First-principles data

Crystal	Symmetry	Theory	Result
Hf$_4$C$_2$AsSe	P-6m2	r2SCAN	a 3.432 angstrom; cell length c 12.41 angstrom; volumetric mass density 11.70 g/cm3; mean nearest-neighbour distance 2.422 angstrom; separation of the closest pair of atoms 2.305 angstrom
V$_3$Se	Pm-3n	PET-OMat-S (machine-learned potential)	K$_0$ 161 GPa